Computed values

cubic MgEu (Pm-3m, No. 221) was studied in r²SCAN, where its shear modulus equals 17.7 GPa and its Young's modulus equals 43 GPa.

RbSm(CO3)2 (C2/c) was studied in r2SCAN+rVV10, where its shear modulus equals 25 GPa and its Young's modulus equals 67 GPa.

Within r²SCAN, rhombohedral BiGa2ZnNi2 (R-3m, No. 166) (spin polarization neglected) is found to have a shear modulus of 22 GPa and a Young's modulus of 57 GPa.

Within r²SCAN, Rh4AgZn5 (P4/m) is found to have a shear modulus of 73 GPa and a Young's modulus of 193 GPa.

orthorhombic CrTiSc2C4 (Immm, No. 71) was studied in PBE, where its shear modulus equals 131 GPa and its Young's modulus equals 318 GPa.

Within PBE, B2 ZnLa is found to have a shear modulus of 26 GPa and a Young's modulus of 66 GPa.

Within PBE, hexagonal NiCrAs (P-62m, No. 189) (spin polarization neglected) is found to have a shear modulus of 74 GPa and a Young's modulus of 197 GPa.

Experimentally, LiNbO3 (R3c) has a shear modulus of 68 GPa and a Young's modulus of 170 GPa. Within r2SCAN+rVV10, ilmenite-type LiNbO3 (R-3) is found to have a shear modulus of 44 GPa and a Young's modulus of 114 GPa.

Within r2SCAN+rVV10, MgGeO2(OH)2 (Pm) is found to have a shear modulus of 106 GPa and a Young's modulus of 256 GPa.

Within r²SCAN, cubic CuNi4Hf (F-43m, No. 216) is found to have a shear modulus of 94 GPa and a Young's modulus of 245 GPa.

Within r²SCAN, hexagonal PbAg3Ca2 (P-6m2, No. 187) is found to have a shear modulus of 23 GPa and a Young's modulus of 59 GPa.

Within r²SCAN, cubic BiRhGd (F-43m, No. 216) is found to have a shear modulus of 37 GPa and a Young's modulus of 97 GPa.

hexagonal SnNi3 (P6_3/mmc, No. 194) was studied in r²SCAN, where its shear modulus equals 74 GPa and its Young's modulus equals 197 GPa.

orthorhombic AgPd4Ba (Cmmm, No. 65) was studied in r²SCAN, where its shear modulus equals 39 GPa and its Young's modulus equals 103 GPa.

Within r²SCAN, orthorhombic CoMg2Y3Si3 (Amm2, No. 38) is found to have a shear modulus of 53 GPa and a Young's modulus of 127 GPa.

tetragonal IrNi2Re (I-4m2, No. 119) was studied in PBE, where its shear modulus equals 119.9 GPa and its Young's modulus equals 317 GPa.

rhombohedral PuCm2O5 (R-3m, No. 166) was studied in r²SCAN, where its shear modulus equals 62 GPa and its Young's modulus equals 163 GPa.

Within r²SCAN, ThNiAl2Si (I4mm) is found to have a shear modulus of 69 GPa and a Young's modulus of 173 GPa.

Within r²SCAN, cubic Be20Co2Re (Fd-3m, No. 227) is found to have a shear modulus of 144 GPa and a Young's modulus of 331 GPa.

Within r²SCAN, VNi2Be (Fm-3m) (no spin) is found to have a shear modulus of 35 GPa and a Young's modulus of 100 GPa.

Within r²SCAN, hexagonal Ga2Be2ScLu (P-6m2, No. 187) is found to have a shear modulus of 82 GPa and a Young's modulus of 190 GPa.

orthorhombic hafnium diphosphide (Pnma, No. 62) was studied in r²SCAN, where its shear modulus equals 94 GPa and its Young's modulus equals 229 GPa.

Within r²SCAN, monoclinic tungsten dioxide is found to have a shear modulus of 141 GPa and a Young's modulus of 367 GPa.

Within r2SCAN+U, rhombohedral MoAl3O6 (R3, No. 146) is found to have a shear modulus of 123 GPa and a Young's modulus of 314 GPa.